Simulation summary

Compound & Space group & Case & Functional & Remark & Result \\
\hline
o-hafnium dioxide & Pca21 & complex formed by hafnium-site silicon and hafnium-site lanthanum, charge 0, spin 1/2, about C1 symmetry, nucleus: O with 1 Si at 1.70 Å, 1 Hf at 2.23 Å and 1 La at 2.59 Å, 2.09 Å from the atom with the most spin & hybrid DFT (HSE06) & a lower, rearranged state exists; the electron may be partly the host's own & ¹⁷O A_iso -83.1 MHz; ¹⁷O dipolar hyperfine coupling T (A∥ = a_iso + 2T) -50.9 MHz; quadrupolar coupling constant χ of oxygen-17 6.29 MHz; asymmetry of the EFG tensor 0.04; Voronoi spin population of the atom 0.302 electrons; spin-up minus spin-down s occupation in the atom's PAW sphere 0.012 electrons \\
monoclinic zirconium oxide & - & zirconium-site tin, charge -1, spin 1/2, about C1 symmetry, nucleus: O with 3 Zr at 2.12 to 2.21 Å, 2.53 Å from the atom with the most spin & DD-PBE0 on HSE06 geometries & this charge is never the stable one & ¹⁷O A_iso -30.7 MHz; ¹⁷O dipolar hyperfine coupling T (A∥ = a_iso + 2T) -5.34 MHz; quadrupolar coupling constant χ of oxygen-17 0.90 MHz; Voronoi spin population of the atom 0.045 electrons \\